hybrid DFT (HSE06) gives HgCdSTe (space group P3m1) a computed band gap E$_{g}$ of 0.35 eV.